At the MACE-MPA-0 (machine-learned potential) level, NiCoIr2Si4 in #6 shows a lowest optical-branch frequency at the BZ center (negative for an imaginary mode) of 90.94 cm^-1.